Simulation summary

ZrAuGa [P-6m2] by DFT-PBEsol => incompressibility 141 GPa